When an O atom (neighbours Zn at 1.86 Å (which has 3 O), Zn at 1.92 Å (4 O), In at 2.11 Å (5 O); 3.58 Å from the defect) at an O vacancy (charge +1; the missing O was bonded to 2 Ga and 1 Zn; nearest metals Ga at 1.8 Å, Ga at 1.8 Å, Zn at 2.1 Å, Zn at 2.9 Å and Zn at 3.6 Å) in amorphous InGaZnO4 of low density (5.24 g/cm³) is calculated with LAK on r2SCAN geometries (remark: a learned potential made the glass; the structure isn't a minimum in HSE06; this form is never the stable one in HSE06), the spin-up minus spin-down s-electron count in the atomic PAW sphere is 0.004 electrons and the on-site p spin magnetisation within the PAW radius is 0.062 electrons. We ran HSE06 on r2SCAN geometries on an In atom (neighbours O at 2.08, 2.13, 2.14, 2.14 and 2.16 Å; nearest metal Ga at 3.12 Å; 4.3 Å from the defect) at an O vacancy (charge +1; the missing O was bonded to 1 In and 2 Ga; nearest metals Ga at 1.6 Å, Ga at 2.0 Å, In at 2.5 Å, Zn at 3.4 Å and Zn at 3.5 Å) in amorphous InGaZnO_x (In/Ga/Zn molar ratio 2/1/2) (remark: a learned potential made the glass; the structure isn't a minimum in HSE06; it may ionize in a larger cell; this form is never the stable one in HSE06) and found that its spin-up minus spin-down s-electron count in the atomic PAW sphere is 0.003 electrons, its on-site p spin magnetisation within the PAW radius is 0.001 electrons and its d spin density integrated over the atom's PAW sphere is 0.000 electrons.